Computed values

Q: What does revPBE give for In3AlO6 (space group Cm)?
A: The calculated energy gap is 1.0 eV.